Computed values

According to r2SCAN+D4, Lu3Cu3SeS5 (P31m) (+4.5% shear strain between [1-100] and [11-20]) (remark: doubtful) has an electron band mass of 0.66 m_e.
At the DFT-PBEsol level, hexagonal SrLiSb (P6_3/mmc, hexagonal) shows an electron band mass of 0.35 m_e.
At the r2SCAN+D3(BJ) level, trigonal ZrSn3SSe7 (P3m1, trigonal) shows an electron band mass of 0.50 m_e.
At the vdW-DF level, YGaO3 (P4mm) (on the lattice of BiGaO3) shows an electron band mass of 0.32 m_e.